Computed values

HfNb2C2 (space group Immm) by r2SCAN meta-GGA => volume per atom 13.9 Å³/atom